Computed values

## LiAgNb2O6 (Cc), gap: HSE06, wavelength: 1310, thickness: 500
r2SCAN+rVV10 with independent particles and HSE06's gap, at 1310 nm results
index of refraction at λ = 1310 nm (if hν is below the direct bandgap): 2.33
birefringence at 1310 nm (if below the direct band gap): 0.054